Computed values

With PBEsol, we obtain for an arsenic substitutional on sulfur (next to 3 Be and 1 Zn) in BeZnS2 (space group P3m1, #156) (1-in-18 doping, with -3% equibiaxial strain parallel to (0001)) a computed widest gap near the Fermi level of 2.554 eV and a computed gap between filled and empty levels of 0.000 eV. With PBEsol, we obtain for neutral antisite niobium on the tantalum sublattice in ordered LiTa0.5Nb0.5O3 (space group R3, #146) (40-atom host supercell) a mean outward shift of the defect site's first shell of neighbours of -0.002 Å and a largest shift of a host atom of 0.028 Å. With PBEsol, we obtain for zirconium nitride (space group P63/mmc, #194) (ε_biaxial = +0.8%, strain plane (0001)) a density of states within about 0.4 eV of the Fermi level of 0.257 states/eV per atom. Calculations on Cs2SiAs2 (space group Ibam, #72) with PBEsol yield a computed band gap of 1.03 eV. Calculations on a neutral N vacancy (site 1 of 6) in YScN2 (space group P3m1) (36-atom cell, from the pure elements) with PET-OMat-S (machine-learned potential) yield a formation energy of 3.12 eV. With PET-OMat-S (machine-learned potential), we obtain for a neutral zinc monovacancy in ordered Cd0.5Zn0.5S (space group P3m1, #156) (36-atom simulation cell, with respect to the elemental phases) a formation energy of 3.77 eV. Calculations on ordered In0.375Al0.125Ga0.5As (space group Pm, #6) with LDA (remark: doubtful: the gap is so narrow that the bands may be inverted) yield a hole mass (harmonic mean over directions) of 0.043 m_e. Calculations on Pb3SSeTe (space group Imm2, #44) with PBE (remark: without LO-TO splitting) yield a highest zone-center phonon frequency of 167 cm-1. Calculations on AlGaS3 (space group R3c) with PBEsol yield a mean electron effective mass of 0.17 m_e. Calculations on a sheet of 1T-hafnium disulfide (space group P-3m1, #164) (4L) with vdW-DF-cx yield an ionization energy of 6.35 eV. Calculations on a neutral tantalum monovacancy in TaWS2Se2 (space group P3m1, #156) (24-atom simulation cell, with respect to the elemental phases) with rVV10 yield a formation energy of 3.72 eV. With HSE06, we obtain for HgZnSnSe2S2 (space group C2, #5) a computed band gap of 1.86 eV.